DFT (PBEsol) gives Zr2TiBi in Cmcm (-2.25% strain along [001], no Poisson relaxation) a mean NN distance of 2.864 Å, a shortest bond length from Zr to its first coordination sphere of 2.928 Å and a maximum distance from Zr to its first-shell neighbors of 3.399 Å.